DFT results

With HSE06, we obtain for N migration by the vacancy mechanism in Y2O3 (bixbyite, on O's site, paired with a vacancy of O, charge -1) (remark: At the highest saddle the closed shell isn't the lowest electronic state; this method missed its lab check) a 3D migration barrier of 2.62 eV.
With r2SCAN, we obtain for He diffusing interstitially in O2 Si1 (α-quartz, charge state 0) (remark: this method missed its lab check) a migration energy E_m parallel to [0 0 1] of 0.28 eV.
With CCSD(T) embedded in RPA+, we obtain for S diffusing interstitially in Al1 N1 (charge state 0) (remark: this method missed its lab check) a 3D migration barrier of 1.38 eV.
With HSE06, we obtain for S diffusing interstitially in B1 N1 (zinc-blende, charge state +2, unpaired electrons: 2) (remark: If the spin changes on the way, to 0 unpaired electrons, the barrier in r2SCAN could be as low as 4.10 eV; If the spin changes on the way, to 0 unpaired electrons, the barrier in HSE06 could be as low as 4.08 eV; this method missed its lab check) a 3D migration barrier of 4.94 eV.
With r2SCAN, we obtain for migration of the In_Be–Va_Be pair in Be1 O1 in P6₃mc (wurtzite, charge state -1) a migration barrier in the (0 0 1) plane of 2.14 eV and an E_m (3D, upper bound) of 2.37 eV.
With r2SCAN, we obtain for Ru migration by the interstitial mechanism in GaP (zinc-blende, charge +2) (remark: At the highest saddle the closed shell isn't the lowest electronic state; If the spin changes on the way, to 2 unpaired electrons, the barrier in r2SCAN in the smaller cell could be as low as 1.57 eV) a 3D migration barrier of 1.69 eV.
With r2SCAN, we obtain for B diffusing interstitially in La2 O3 (hexagonal, charge state +3) (remark: The lowest form's or the saddle's largest moves, in the smaller cell and then in HSE06, add up to over 0.8 Å, so HSE06's value is less sure; this method missed its lab check) a migration barrier in the (0 0 1) plane of 1.19 eV.
With r2SCAN+U on a learned potential's paths, we obtain for Mg diffusion via vacancies in Mg2 O4 V1 in I4₁/amd (ion charge: 2, path: the easiest) a migration barrier E_m of 0.75 eV.
With HSE06, we obtain for migration of the O_Si–Va_Si pair in Si (charge state -2) (remark: In HSE06 the form with 2 unpaired electrons is 0.09 eV lower, and its own barrier is 1.96 eV; this method missed its lab check) a 3D migration barrier of 1.71 eV.
With r2SCAN on a learned potential's paths, we obtain for S diffusion via vacancies in pyrite-type NiS₂ (path: the easiest) a migration barrier E_m of 1.91 eV.
With HSE06, we obtain for migration of the La_Hf–Va_Hf pair in Hf1 O2 (monoclinic, charge state -5) (remark: this method missed its lab check) a migration energy E_m parallel to [0 0 1] of 3.00 eV.
Calculations on Ta diffusion via vacancies in B2 Ta3 in P4/mbm (path: the easiest) with r2SCAN on a learned potential's paths yield a migration barrier E_m of 3.96 eV.
With HSE06, we obtain for vanadium diffusing interstitially in O4 Si1 Zr1 in I4₁/amd (zircon-type, charge state +2, unpaired electrons: 3) an E_mig along [0 0 1] of 1.02 eV.
With HSE06, we obtain for vanadium diffusing interstitially in O2 Zr1 in P2₁/c (monoclinic, charge state +2, unpaired electrons: 3) an E_mig along [1 0 1] of 2.33 eV.
With HSE06 on a learned potential's paths, we obtain for Cl migration by the vacancy mechanism in Tb5O4(SeO3)2Cl3 in C2/m (charge: -1, path: the easiest) a migration barrier E_m of 0.74 eV.
Calculations on H diffusing interstitially in ordered Hf₀.₅Zr₀.₅O₂ in Pc (ordered ferroelectric, charge state -1) with HSE06 yield an E_mig along [0 0 1] of 0.81 eV.
Calculations on C diffusing interstitially in In2 O3 (bixbyite, charge state +4) with HSE06 (remark: this method missed its lab check) yield a 3D migration barrier of 1.81 eV.
Calculations on migration of the O_N–Va_N pair in N4 Si3 (β-phase, charge state +2) with HSE06 (remark: At the highest saddle the closed shell isn't the lowest electronic state; this method missed its lab check) yield a migration energy E_m parallel to [0 0 1] of 5.27 eV.
With HSE06, we obtain for K migration by the interstitial mechanism in SiGe (ordered zinc-blende, charge +1) a 3D migration barrier of 1.52 eV.
With RPA+ on HSE06's orbitals, we obtain for Ti diffusing interstitially in Hf1 O4 Si1 (zircon-type, charge state +2, unpaired electrons: 2) (remark: this method missed its lab check) a migration energy E_m parallel to [0 0 1] of 0.31 eV.
With HSE06 on a learned potential's paths, we obtain for O migration by the vacancy mechanism in CaSc2O4 in Pnma (charge: -2, path: the easiest) a migration barrier E_m of 0.71 eV.
Calculations on Sn diffusing interstitially in Se2 W1 in P6₃/mmc (bulk 2H, charge state +2) with r2SCAN (remark: r2SCAN's barrier changed by -0.26 eV from the smaller supercell to the larger, so it may not be converged in the cell's size) yield a migration barrier in the (0 0 1) plane of 1.28 eV.
With r2SCAN, we obtain for Be diffusing interstitially in Al2 O3 in C2/m (θ-phase, charge state +2) an E_mig along [0 1 0] of 0.85 eV, an upper limit on E_mig for (2 0 1̄) in-plane diffusion of 1.40 eV and an E_m (3D, upper bound) of 1.54 eV.
Calculations on Cu diffusing interstitially in C1 Si1 in P6₃mc (4H, charge state +1) with r2SCAN yield a 3D migration barrier of 1.67 eV.